crystal & space group & system & functional & remark & specific surface energy [J/m2] \\
\hline
Mg2AuAg & Fm-3m & (110) surface, 9.2 Å film & DFT (r2SCAN) & - & 0.9 \\
BaPdO3 & C2/m & (100) surface, 9.7 Å film & SOGGA & doubtful: it includes the strain energy of another functional's geometry & 0.4 \\
CuMo(110) & P4/mmm & 7.2 Å thin film & DFT (LDA) & - & 2.6 \\
In$_2$ZnBa$_5$(010) & Pbam & 21.2 Å thin film & DFT-PBEsol & - & 0.4 \\
Mo$_3$Ti(010) & P2$_1$/m & 6.6 Å thin film & DFT (LDA) & doubtful: it includes the strain energy of another functional's geometry & 3.2 \\
CoSc$_2$Si$_2$(010) & C2/m & 3.9 Å thin film & DFT-PBEsol & - & 2.1 \\
Tl2Cu2GeTe4 & Fmm2 & (110) surface, 12.4 Å film & hybrid DFT (HSE06) & - & 0.1 \\
CuTa(100) & P4/nmm & 11.1 Å thin film & r2SCAN+SOC & doubtful: it includes the strain energy of another functional's geometry & 2.5 \\